First-principles data

tetragonal CFeMgNi2 [No. 123], uniaxial strain ε = -1% along [100] by MACE-MPA-0 (machine-learned potential) => E<sub>strain</sub> 0.857 meV per atom, uniaxial stress (tension positive) -2.517 GPa